Computed values

crystal, symmetry, system, functional, remark, result, expt.
ZnO, No. 59, -, r2SCAN, -, E_form -1.5 eV/atom, "ZnO (wurtzite, P63mc): formation enthalpy -350.5 kJ/mol (298.15 K)"
AgPS3, No. 12, -, r2SCAN+rVV10, -, "theoretical smallest direct band-gap energy E_g,dir 1.88 eV", -
Li2NH3Te, No. 12, -, vdW-DF3-opt2, -, E_form -0.6 eV/atom, -
D019 Fe3Ge, No. 194, (0001) surface plane, r2SCAN, -, surface energy σ 1.6 J/m2, -
BeCdSe2, No. 33, -, r2SCAN, -, theoretical density 5.22 g/cm³; energy relative to the most stable decomposition products 26 meV per atom; cohesive energy 3.31 eV/atom, -
TaCu16Y7O32, No. 5, -, r2SCAN+U, the magnetic order is undecided, magnetic moment per atom 0.2 μB per atom, -
V12BeCa3O32, No. 1, (001) surface plane, r2SCAN, perhaps lowered by a distortion, surface energy σ 0.5 J/m2, -
Ta2CSeS, No. 150, -, HSE06, -, theoretical bandgap energy 0.0 eV, -
OsRuTe4, No. 19, -, r2SCAN+rVV10, -, theoretical density 9.87 g/cm³; energy relative to the most stable decomposition products 12 meV per atom; cohesive energy 4.49 eV/atom, -
Rh2S3O12, No. 148, -, r2SCAN, -, theoretical density 3.88 g/cm³; energy relative to the most stable decomposition products -114 meV per atom; cohesive energy 4.36 eV/atom, density 3.94 g/cm³
BeRh3Y, No. 221, -, r2SCAN, -, volume 15 A^3/atom, -
W6Ti3CsSi18N36, No. 187, -, r2SCAN, the magnetic order is undecided, largest atomic magnetic moment 0.23 μ_B; magnetic polarization J 0.04 T; spin polarization ratio at the Fermi energy (absolute value) 8 %, -